Calculated properties

## Zr2Cu2In (Cmmm)
r²SCAN results
stiffness matrix element C<sub>44</sub>: 63.0 GPa
stiffness matrix element C<sub>55</sub>: 60.2 GPa
stiffness matrix element C<sub>66</sub>: 81.1 GPa

## ordered Mg<sub>0.5</sub>Zn<sub>4.5</sub>Cu (#191)
r²SCAN results
stiffness matrix element C<sub>11</sub>: 187 GPa
stiffness matrix element C<sub>12</sub>: 73.3 GPa
stiffness matrix element C<sub>13</sub>: 51.0 GPa
stiffness matrix element C<sub>33</sub>: 115 GPa
stiffness matrix element C<sub>44</sub>: 25.7 GPa

## YMg<sub>4</sub>Cu (#65)
r²SCAN results
stiffness matrix element C<sub>44</sub>: 50.6 GPa
stiffness matrix element C<sub>55</sub>: 50.0 GPa
stiffness matrix element C<sub>66</sub>: 31.3 GPa

## AgGaSnTe4 (I-4)
r²SCAN+rVV10 results
stiffness matrix element C<sub>11</sub>: 42.3 GPa
stiffness matrix element C<sub>12</sub>: 19.0 GPa
stiffness matrix element C<sub>13</sub>: 27.0 GPa
stiffness matrix element C<sub>33</sub>: 46.4 GPa
stiffness matrix element C<sub>44</sub>: 23.2 GPa
stiffness matrix element C<sub>66</sub>: 18.6 GPa

## Sr2Cu3 (P-3m1)
r²SCAN+rVV10 results
stiffness matrix element C<sub>11</sub>: 87.3 GPa
stiffness matrix element C<sub>12</sub>: 39.4 GPa
stiffness matrix element C<sub>13</sub>: 9.5 GPa
stiffness matrix element C<sub>33</sub>: 53.3 GPa
stiffness matrix element C<sub>44</sub>: 8.1 GPa
stiffness matrix element C<sub>14</sub>: -1.3 GPa

## HgB4O7 (Pmn21)
r²SCAN results
stiffness matrix element C<sub>44</sub>: 104 GPa
stiffness matrix element C<sub>55</sub>: 63.7 GPa
stiffness matrix element C<sub>66</sub>: 44.8 GPa

## Ti2TaGe (P4/mmm)
r²SCAN results
stiffness matrix element C<sub>11</sub>: 180 GPa
stiffness matrix element C<sub>12</sub>: 163 GPa
stiffness matrix element C<sub>13</sub>: 103 GPa
stiffness matrix element C<sub>33</sub>: 254 GPa
stiffness matrix element C<sub>44</sub>: 89.6 GPa
stiffness matrix element C<sub>66</sub>: 59.9 GPa

## C<sub>12</sub>H<sub>11</sub>ClN<sub>2</sub>O (#4)
r²SCAN+rVV10 results
stiffness matrix element C<sub>44</sub>: 5.0 GPa
stiffness matrix element C<sub>55</sub>: 7.7 GPa
stiffness matrix element C<sub>66</sub>: 7.0 GPa
stiffness matrix element C<sub>15</sub>: 5.6 GPa
stiffness matrix element C<sub>25</sub>: 2.2 GPa
stiffness matrix element C<sub>35</sub>: 1.0 GPa